Calculated properties

Calculations on the a-HfO₂/Si(001) heterojunction with r2SCAN with dielectric-dependent hybrid r2SCAN band edges (remark: a learned potential made the glass; doubtful; this method failed its lab check) yield an IPE threshold of 2.19 eV.